| crystal | space group | case | functional | remark | result | measured |
|---|---|---|---|---|---|---|
| KLuTe2 | P63/mmc | - | MACE-MPA-0 (machine-learned potential) | - | C44 13.27 GPa; Poisson's ratio from the Hill-averaged bulk and shear moduli 0.254; speed of sound (longitudinal, polycrystalline) 2.884 km s⁻¹; polycrystalline shear wave velocity 1.656 km s⁻¹; Debye temperature from elastic wave velocities 167.2 K | - |
| HfPd8 | I4/mmm | - | MACE-MPA-0 (machine-learned potential) | - | C44 79.37 GPa; Poisson's ratio from the Hill-averaged bulk and shear moduli 0.344; speed of sound (longitudinal, polycrystalline) 4.389 km s⁻¹; polycrystalline shear wave velocity 2.141 km s⁻¹; Debye temperature from elastic wave velocities 284.8 K | - |
| La2AlInO6 | R-3 | - | SevenNet-0 (machine-learned potential) | - | C44 41.67 GPa; Poisson's ratio from the Hill-averaged bulk and shear moduli 0.348; speed of sound (longitudinal, polycrystalline) 5.668 km s⁻¹; polycrystalline shear wave velocity 2.735 km s⁻¹; Debye temperature from elastic wave velocities 391.2 K | - |
| YScOS2 | P4/nmm | - | MACE-MPA-0 (machine-learned potential) | - | C44 28.12 GPa; Poisson's ratio from the Hill-averaged bulk and shear moduli 0.293; speed of sound (longitudinal, polycrystalline) 6.104 km s⁻¹; polycrystalline shear wave velocity 3.300 km s⁻¹; Debye temperature from elastic wave velocities 409.8 K | - |
| RuO2 | P42/mnm | - | MACE-MPA-0 (machine-learned potential) | - | C44 82.88 GPa; Poisson's ratio from the Hill-averaged bulk and shear moduli 0.358 | - |
| MnRu3Ga4 | P4/mmm | - | PET-OMat-S (machine-learned potential) | - | C44 68.34 GPa; Poisson's ratio from the Hill-averaged bulk and shear moduli 0.312; speed of sound (longitudinal, polycrystalline) 4.957 km s⁻¹; polycrystalline shear wave velocity 2.594 km s⁻¹; Debye temperature from elastic wave velocities 358.3 K | - |
| Sr3Ag2Zn2P4 | P-3m1 | - | PET-OMat-S (machine-learned potential) | - | C44 30.80 GPa; Poisson's ratio from the Hill-averaged bulk and shear moduli 0.247; speed of sound (longitudinal, polycrystalline) 4.632 km s⁻¹; polycrystalline shear wave velocity 2.684 km s⁻¹; Debye temperature from elastic wave velocities 313.1 K | - |
| Sc5Ag4Cd | P4/mmm | - | MACE-MPA-0 (machine-learned potential) | - | C44 48.18 GPa; Poisson's ratio from the Hill-averaged bulk and shear moduli 0.293; speed of sound (longitudinal, polycrystalline) 4.324 km s⁻¹; polycrystalline shear wave velocity 2.340 km s⁻¹; Debye temperature from elastic wave velocities 282.7 K | - |
| NbRuIr2 | P4/mmm | - | PBEsol | doubtful: differences from other cells or methods may come from unequal k-meshes, smearings or other settings | C44 253.7 GPa | - |
| MgHgPb2P4 | I-4 | - | PET-OMAD-S (machine-learned potential) | - | C44 29.22 GPa; Poisson's ratio from the Hill-averaged bulk and shear moduli 0.328; speed of sound (longitudinal, polycrystalline) 3.684 km s⁻¹; polycrystalline shear wave velocity 1.863 km s⁻¹; Debye temperature from elastic wave velocities 209.1 K | - |
| ZnMoO4 | I41/a | - | vdW-DF-cx | - | C44 15.55 GPa | - |
| LaHfNbO6 | P312 | - | MACE-MPA-0 (machine-learned potential) | - | C44 48.13 GPa; Poisson's ratio from the Hill-averaged bulk and shear moduli 0.321; speed of sound (longitudinal, polycrystalline) 5.607 km s⁻¹; polycrystalline shear wave velocity 2.881 km s⁻¹; Debye temperature from elastic wave velocities 392.7 K | - |
| NbV5 | P-3m1 | - | MACE-MPA-0 (machine-learned potential) | - | C44 54.31 GPa; Poisson's ratio from the Hill-averaged bulk and shear moduli 0.437; speed of sound (longitudinal, polycrystalline) 5.484 km s⁻¹; polycrystalline shear wave velocity 1.839 km s⁻¹; Debye temperature from elastic wave velocities 257.4 K | - |
| HfPtSi | P-62m | - | r²SCAN | - | C44 98.35 GPa; Poisson's ratio from the Hill-averaged bulk and shear moduli 0.313; speed of sound (longitudinal, polycrystalline) 4.780 km s⁻¹; polycrystalline shear wave velocity 2.493 km s⁻¹; Debye temperature from elastic wave velocities 329.2 K | - |
| Na2SnF6 | P-31m | - | PET-MAD-S 1.6 (machine-learned potential) | - | C44 40.94 GPa; Poisson's ratio from the Hill-averaged bulk and shear moduli 0.283; speed of sound (longitudinal, polycrystalline) 4.641 km s⁻¹; polycrystalline shear wave velocity 2.552 km s⁻¹; Debye temperature from elastic wave velocities 356.7 K | - |
| WCo2Ni | I-4m2 | - | SevenNet-l3i5 (machine-learned potential) | - | C44 158.5 GPa; Poisson's ratio from the Hill-averaged bulk and shear moduli 0.338 | - |
| ScTiCu | P4/nmm | - | PET-OMat-S (machine-learned potential) | - | C44 54.37 GPa; Poisson's ratio from the Hill-averaged bulk and shear moduli 0.300; speed of sound (longitudinal, polycrystalline) 5.457 km s⁻¹; polycrystalline shear wave velocity 2.919 km s⁻¹; Debye temperature from elastic wave velocities 374.0 K | - |
| Sn4Pb | P-3m1 | same cell size and shape as In4Pb | MACE-MPA-0 (machine-learned potential) | - | C44 4.72 GPa; Poisson's ratio from the Hill-averaged bulk and shear moduli 0.430; speed of sound (longitudinal, polycrystalline) 2.534 km s⁻¹; polycrystalline shear wave velocity 0.887 km s⁻¹; Debye temperature from elastic wave velocities 98.32 K | - |
| Co2Pt2Cu3 | I4mm | - | PET-OMat-S (machine-learned potential) | - | C44 105.3 GPa; Poisson's ratio from the Hill-averaged bulk and shear moduli 0.313; speed of sound (longitudinal, polycrystalline) 4.524 km s⁻¹; polycrystalline shear wave velocity 2.362 km s⁻¹; Debye temperature from elastic wave velocities 336.4 K | - |
| RbLiZnS2 | I-4m2 | - | PET-MAD-S 1.6 (machine-learned potential) | - | C44 13.83 GPa; Poisson's ratio from the Hill-averaged bulk and shear moduli 0.233; speed of sound (longitudinal, polycrystalline) 4.166 km s⁻¹; polycrystalline shear wave velocity 2.459 km s⁻¹; Debye temperature from elastic wave velocities 290.8 K | - |
| NbNi7 | P-6m2 | - | SevenNet-l3i5 (machine-learned potential) | - | C44 57.41 GPa; Poisson's ratio from the Hill-averaged bulk and shear moduli 0.364; speed of sound (longitudinal, polycrystalline) 5.684 km s⁻¹; polycrystalline shear wave velocity 2.625 km s⁻¹; Debye temperature from elastic wave velocities 389.9 K | - |
| Fe3PdNi12 | P4/mmm | - | PET-OMat-S (machine-learned potential) | - | C44 124.9 GPa; Poisson's ratio from the Hill-averaged bulk and shear moduli 0.283; speed of sound (longitudinal, polycrystalline) 5.766 km s⁻¹; polycrystalline shear wave velocity 3.170 km s⁻¹; Debye temperature from elastic wave velocities 469.5 K | - |
| Zr4VC4 | I4/m | - | PET-OMat-S (machine-learned potential) | - | C44 101.8 GPa; Poisson's ratio from the Hill-averaged bulk and shear moduli 0.221; speed of sound (longitudinal, polycrystalline) 7.279 km s⁻¹; polycrystalline shear wave velocity 4.354 km s⁻¹; Debye temperature from elastic wave velocities 601.1 K | - |
| Ni3CuAl3 | R3m | - | EAM (force field) | doubtful: it relaxed to a cell whose proportions differ from the given one's by over 8% | C44 30.19 GPa; Poisson's ratio from the Hill-averaged bulk and shear moduli 0.307; speed of sound (longitudinal, polycrystalline) 4.381 km s⁻¹; polycrystalline shear wave velocity 2.314 km s⁻¹; Debye temperature from elastic wave velocities 323.9 K | - |
| Ti3PbO | Pm-3m | - | r²SCAN | - | C44 75.62 GPa; maximum site-projected spin moment 0.886 μB; Poisson's ratio from the Hill-averaged bulk and shear moduli 0.231; speed of sound (longitudinal, polycrystalline) 5.277 km s⁻¹; polycrystalline shear wave velocity 3.120 km s⁻¹; Debye temperature from elastic wave velocities 413.7 K | - |
| SrMgPd2Cd | I-4m2 | - | PET-MAD-S 1.6 (machine-learned potential) | - | C44 22.81 GPa; Poisson's ratio from the Hill-averaged bulk and shear moduli 0.351; speed of sound (longitudinal, polycrystalline) 3.790 km s⁻¹; polycrystalline shear wave velocity 1.814 km s⁻¹; Debye temperature from elastic wave velocities 216.2 K | - |
| Ti4WN5 | I4/mmm | - | MACE-MPA-0 (machine-learned potential) | - | C44 61.34 GPa; Poisson's ratio from the Hill-averaged bulk and shear moduli 0.317; speed of sound (longitudinal, polycrystalline) 7.414 km s⁻¹; polycrystalline shear wave velocity 3.836 km s⁻¹; Debye temperature from elastic wave velocities 599.8 K | - |
| In5P2As3 | I-4m2 | - | GFN1-xTB (tight binding) | - | C44 22.63 GPa; Poisson's ratio from the Hill-averaged bulk and shear moduli 0.361; estimated Vickers hardness (empirical correlation) 2.702 GPa; speed of sound (longitudinal, polycrystalline) 3.976 km s⁻¹; polycrystalline shear wave velocity 1.854 km s⁻¹; Debye temperature from elastic wave velocities 206.0 K | - |
| Ti2Mo2Ru | I4/mmm | - | MACE-MPA-0 (machine-learned potential) | - | C44 57.35 GPa; Poisson's ratio from the Hill-averaged bulk and shear moduli 0.333; speed of sound (longitudinal, polycrystalline) 6.370 km s⁻¹; polycrystalline shear wave velocity 3.186 km s⁻¹; Debye temperature from elastic wave velocities 426.9 K | - |
| AgGaS2 | P-4m2 | same cell size and shape as AgGaSe2 | PBEsol | - | C44 26.89 GPa; Poisson's ratio from the Hill-averaged bulk and shear moduli 0.226; speed of sound (longitudinal, polycrystalline) 3.912 km s⁻¹; polycrystalline shear wave velocity 2.327 km s⁻¹; Debye temperature from elastic wave velocities 264.2 K | unstrained AgGaS2 (I-42d): Poisson's ratio 0.37, Debye temperature 255 K (T → 0 K) |
| CrAs2 | P-6m2 | - | vdW-DF3-opt1 | - | C44 55.41 GPa; Poisson's ratio from the Hill-averaged bulk and shear moduli 0.293; speed of sound (longitudinal, polycrystalline) 5.146 km s⁻¹; polycrystalline shear wave velocity 2.784 km s⁻¹; Debye temperature from elastic wave velocities 359.3 K | - |
| Ga7P2Bi4Sb | R3m | - | PET-OMAD-S (machine-learned potential) | - | C44 19.41 GPa; Poisson's ratio from the Hill-averaged bulk and shear moduli 0.306; speed of sound (longitudinal, polycrystalline) 3.440 km s⁻¹; polycrystalline shear wave velocity 1.818 km s⁻¹; Debye temperature from elastic wave velocities 200.2 K | - |